Calculated properties

| formula | symmetry | system | functional | result |
|---|---|---|---|---|
| WNi3Zn2 | P4/mmm | (110) face, 5.6-Å-thick slab | PBEsol | N(E) within ~0.2 eV of EF 0.698 states/eV per atom |
| RbIn4 | I4/mmm | neutral In vacancy (4-fold site), In-rich limit, 25-atom supercell | PET-MAD-S 1.6 (machine-learned potential) | defect formation energy 0.94 eV |